DFT results

compound & system & method & remark & ΔGPC relative to isolated reactants (T = 25 °C) [kJ mol⁻¹] \\
\hline
aqueous-phase Si-N cleavage by HF + H₃PO₄ in Si(NHSiH₃)₂(NH₂)-NHSiH₃ (SiN cluster model) & 3 additional explicit water molecules, 1 M preassociated etchant, associative pathway & ωB97M-V/SMD//B3LYP-D4 & this method missed its lab check & -87.5 \\
Ge-Si bond breaking by H2O, with assistance from NH₃, in the water-solvated Ge(OH)₃-SiH₃ cluster model of SiGe & extra explicit waters: 3, etchant: 1 M, mechanism: associative & ωB97M-V/C-PCM//B3LYP-D4 & this method missed its lab check & 16.0 \\
cleavage of the Si–C bond of Si(OH)₂F–CH₃, a molecular model of a low-κ organosilicate dielectric, by a pair of HF molecules in water & 3 additional explicit water molecules, 1 M preassociated etchant, associative pathway & ωB97M-V/SMD//B3LYP-D4 & this method missed its lab check & -86.7 \\
acid hydrolysis of the Si–O bond in SiF₃-OZr(OH)₃ (zirconium silicate cluster model) with H₃O⁺ in aqueous solution & extra explicit waters: 3, etchant: 1 M, mechanism: associative & LC-ωPBE-D3(BJ)/SMD//B3LYP-D4 & this method missed its lab check; includes the metal's uptake of water; the metal may hold too few waters; forms with a further bridge, which can be much lower, were left out & -34.1 \\
breaking of the Si-N bond by F⁻(aq) in silicon nitride modeled as the cluster Si(NH₂)₃-NH₂ & extra explicit waters: 6, etchant: 1 M, mechanism: associative & r2SCAN-D4/SMD//B3LYP-D4 & this method missed its lab check & -46.2 \\
Sn–O bond cleavage in the tin silicate cluster model SnF₃–OSi(OH)₃ by aqueous H₂O₂ with the reagent's O–O bond left intact & 3 added explicit waters, c(etchant) = 1 mol/L, via initial addition of the new group to the metal & LC-ωPBE-D3(BJ)/SMD//B3LYP-D4 & this method missed its lab check; includes the metal's uptake of water; the metal may hold too few waters; forms with a further bridge, which can be much lower, were left out & -89.7 \\
H₃O⁺-assisted Si–O bond scission of Si(OH)F₂-OH by aqueous HF & 3 additional explicit water molecules, 1 M preassociated etchant, associative pathway & ωB97M-V/SMD//B3LYP-D4 & this method missed its lab check & 8.7 \\
H₃PO₄ attack on a TaO(OH)₂-OTaO(OH)₂ cluster representing Ta₂O₅ with Ta–O bond rupture in aqueous medium & 2 added explicit waters, c(etchant) = 1 mol/L, via initial addition of the new group to the metal & ωB97M-V/SMD//B3LYP-D4 & this method missed its lab check; includes the metal's uptake of water; the metal may hold too few waters; forms with a further bridge, which can be much lower, were left out & -65.0 \\
Ge–N bond scission by HCl(aq) in the GeF₃-NH₂ cluster model of an oxidized Ge nitride surface & 3 additional explicit water molecules, 1 M preassociated etchant, associative pathway & ωB97M-V/C-PCM//B3LYP-D4 & this method missed its lab check & -93.3 \\
the aqueous cleavage of the Ge-O bond of Ge(OH)3-OGe(OH)3 (a cluster model of GeO2) by acid hydrolysis with H3O⁺ & 4 further explicit waters, etchant at 1 mol/L, associative path & PBE0-D3(BJ)/SMD//B3LYP-D4 & this method missed its lab check; probably too high, as the hydronium must stay beside the bond & 22.5 \\